{"formula": "Al3GaTe2SeS", "case": "two-dimensional structure", "xc": "DFT (PBEsol)", "energy of mixing from Ga4Te2SeS and Al4Te2SeS as such sheets [meV/atom]": -10.90}
{"formula": "AlGa3Te2SeS", "case": "two-dimensional structure", "xc": "MACE-MPA-0 (machine-learned potential)", "energy of mixing from Ga4Te2SeS and Al4Te2SeS as such sheets [meV/atom]": -13.43}